{"formula": "3C-SiC", "sg": "F-43m, no. 216", "case": "N_C–Va_C complex, 3C polytype, charge 0, spin 1/2, about Cs symmetry, nucleus: C with 4 Si at 1.87 to 1.90 Å, 1.87 Å from the atom with the most spin, mean of 2 alike", "xc": "DFT-HSE06", "smallest-magnitude principal value of the ¹³C hyperfine tensor [MHz]": 21.6, "A(¹³C) principal value (second largest in magnitude) [MHz]": 21.9, "largest-magnitude principal value of the ¹³C hyperfine tensor [MHz]": 38.5, "core-polarization contribution to the ¹³C isotropic hyperfine coupling constant [MHz]": -5.48}